{"formula": "TiN(111)/m-HfO2(001)/TiN(111) stack", "case": "Ti atom (bonded to 3 N at 2.08 to 2.11 Å; in the electrode's outer plane) in a stack", "xc": "r2SCAN ΔSCF", "remark": "atoms' shifts narrowly missed their lab check; one small model of the interface", "E_B(Ti 2p3/2) relative to E_F, calibrated to one measured peak [eV]": 454.66, "Ti 2p CLS vs. mean BE inside the electrode [eV]": -0.55}
{"formula": "4H-SiC", "sg": "P63mc", "case": "fluorine–boron defect pair (FC–BSi), ground-state structure at each charge state q", "xc": "HSE06", "remark": "its two charges lie on unlike sites or axes; not checked against measurements", "ε(+2/0) − E_VBM at ΔV/V = -1.5% (hydrostatic) [eV]": 1.768, "ε(+2/0) − E_VBM at ΔV/V = +1.5% (hydrostatic) [eV]": 1.748, "(+2/0) charge transition level above the VBM at -2% biaxial strain in the (001) plane [eV]": 1.570, "(+2/0) charge transition level above the VBM at -1% strain under uniaxial stress along [100], most favorable defect orientation [eV]": 1.627, "(+2/0) charge transition level above the VBM at +1% strain under uniaxial stress along [100], most favorable defect orientation [eV]": 1.717}
{"formula": "hydroxylated m-ZrO2(-111) slab carrying 4.5 bridging OH per nm²", "case": "reaction [C4H10O3P]H* + Hf(NMe2)4 → [C4H10O3P]Hf(NMe2)3* + HNMe2 (Hf(NMe2)4 = tetrakis(dimethylamido)hafnium) at a full inhibitor layer of butylphosphonic acid (bound by BuPO3H2 + OH* → PC4H10O3* + H2O; 4.5 per nm²), 1.33 nm² of surface per supercell", "xc": "optB88-vdW//r2SCAN+rVV10", "remark": "not checked against measurements; an unconfirmed saddle; the reference layer relaxed to a lower form", "TS energy relative to separated reactants [eV]": -0.66, "energy barrier with respect to the adsorbed state [eV]": 0.34}
{"formula": "diamond cubic Si", "sg": "Fd-3m", "case": "interstitial C", "xc": "r2SCAN with HSE06 band edges", "remark": "a lower state may be missing", "(0/+) charge transition level above the VBM [eV]": 0.45, "(0/+) charge transition level below the CBM [eV]": 0.69, "experiment": "Si (Fd-3m): defect level above the valence band 0.27 eV (for C, interstitial, donor, (+/0)), defect level below the conduction band 0.9 eV (for C, donor (+/0), interstitial)"}
{"formula": "face-centered cubic Pb", "case": "monocrystalline with (111) top facet, current flow along [10-1], zero surface specularity", "xc": "r2SCAN + a Boltzmann size-effect model", "remark": "not checked against measurements; the phonons aren't converged; the lattice has imaginary phonons at 295 K in one or more functionals", "line resistivity at 295 K (5 nm CD, aspect ratio 1) [μΩ·cm]": 35.4, "line resistivity at 295 K (10 nm CD, aspect ratio 1) [μΩ·cm]": 26.3, "line resistivity at 295 K (20 nm CD, aspect ratio 1) [μΩ·cm]": 21.9}
{"formula": "Si0.5Ge0.5(100)-(2×1), with one H on each dimer atom", "case": "etch step (*Si)2(*SiH)GeH + HF(g) → (*Si)(*SiH)GeHF + *SiH (HF breaking the Ge-Si back bond), at a site where one Ge atom starts bonded to H at 1.54, Si at 2.40, Si at 2.41, Si at 2.44 Å, 1.22 nm² cell", "xc": "rev-vdW-DF2//r2SCAN+rVV10", "remark": "not checked against measurements; one random arrangement of the alloy", "E_ads before reaction (negative = bound) [eV]": -0.19, "energy of the product relative to the separated reactants [eV]": 0.28}
{"formula": "(111) surface of rhodium carrying 1.0 F per nm² on the terrace", "case": "etch step *Rh + *F → RhF(g) (the Rh is an adatom, and takes F from the terrace), periodic surface cell, 0.99 nm² in area", "xc": "r2SCAN+rVV10", "remark": "not checked against measurements; its electronic state is in doubt; r2SCAN+rVV10's magnetism here may be an artefact; the open-shell product is less sure", "ΔE_r for forming the separated products [eV]": 3.80, "desorption energy of the volatile product [eV]": 3.91, "desorption energy of the gaseous product from its lowest adsorbed form found [eV]": 4.30}
{"formula": "AlAs", "case": "erbium substituting for aluminum (ErAl), chemical potentials referenced to the elemental phases", "xc": "rev-vdW-DF2 with HSE06 band edges", "remark": "the guest's 4f shell is frozen; not checked against measurements", "defect formation energy with E_F halfway between the VBM and CBM [eV]": 0.17, "ground-state defect charge for E_F − E_V = E_g/2 [e]": 0.00}
{"formula": "aqueous cleavage of the Si-N bond of SiCl(OH)2-NHSiH3 (a cluster model of nitride with leftover Cl) by acid hydrolysis with H3O⁺", "case": "associative pathway, 3 additional explicit waters, etchant concentration 1 mol/L", "xc": "ωB97M-V/SMD//B3LYP-D4", "remark": "this method missed its lab check", "electronic energy change from the isolated reactants to the product complex [kJ/mol]": -102.0}
{"formula": "monoclinic HfO2", "sg": "P21/c", "case": "nitrogen interstitial (N_{i}), charge +2, spin 1/2, about C1 symmetry, nucleus: Hf with 7 O at 2.03 to 2.43 Å, 3.28 Å from the atom with the most spin", "xc": "HSE06", "site spin magnetisation (Voronoi-cell integration) [electrons]": 0.007, "atomic p spin population ρ_p (PAW sphere) [electrons]": 0.001, "N_d↑ − N_d↓ in the atom's PAW sphere [electrons]": 0.005}
{"formula": "(101)-oriented alpha-cristobalite SiO2 with 4.9 Q3 Si-OH surface sites per nm²", "case": "band of the antisymmetric Mo-Cl stretch of Cl bonded to Mo (the higher in wavenumber of 2 such; one mode per cell) at the reacting site before the step O-MoCl4* + H2O + H2O → O-MoCl3(OH)* + HCl + H2O (earlier: MoCl5 binds at O-H and loses Cl as HCl), computational cell 1.6 nm² in area", "xc": "PBEsol", "remark": "such values missed their lab check in r2SCAN+rVV10", "harmonic wavenumber [cm^-1]": 435}
{"formula": "amorphous 1:1:2 indium-gallium-zinc oxide", "case": "O atom (bonded to 2 In and 2 Zn; 3.35 Å from the defect) at interstitial H (charge -1; as H on metal; nearest metals Ga at 1.7 Å, In at 1.9 Å, Zn at 2.7 Å, In at 3.1 Å and Zn at 3.2 Å)", "xc": "HSE06 on r2SCAN geometries", "remark": "such values missed their lab check; a learned potential made the glass; usually not the lowest form at this charge", "electric quadrupole coupling constant C_Q of the O-17 nucleus [MHz]": -1.88}
{"formula": "an adatom of Cl on free-standing monolayer GaS", "xc": "dielectric-dependent range-separated hybrid r2SCAN", "charge state with the lowest formation energy at midgap E_F [e]": 0.00, "highest stable charge state [e]": 1, "stable charge state, min. [e]": -1}
{"formula": "a-InGaZnO4 containing one V_O (cooling rate = 270 K/ps)", "case": "sample mean, E_F at the conduction-band edge, referenced to ½O2", "xc": "r2SCAN", "remark": "a learned potential made the glass; not checked against measurements", "ΔE_f of the most stable configuration among the sites, q = +2 [eV]": 1.96, "ΔE_f of the most stable configuration among the sites, q = 0 [eV]": 2.57}
{"formula": "F atom loss from gaseous AlF(OH) to form Al(OH)", "xc": "CCSD(T)//ωB97X-D3(BJ)", "remark": "not checked against measurements", "BDE(0 K) [eV]": 4.63}
{"formula": "bare Ru(0001)", "case": "Cl atom (bonded to Hf, and to Ru of the surface; one of 3 alike) of intact adsorbed HfCl4, coverage 0.99 per nm²", "xc": "r2SCAN on r2SCAN+rVV10 geometries", "ground-state q_Bader(Cl) [e]": -0.59, "net Bader charge of the core-ionized chlorine atom, core-hole charge included [e]": -0.03, "adsorbate Bader electron gain in the core-hole state (overstates charge transfer)": 0.58, "highest minus lowest initial-state Cl 2p3/2 core-level shift (CLS) among like atoms [eV]": 0.21}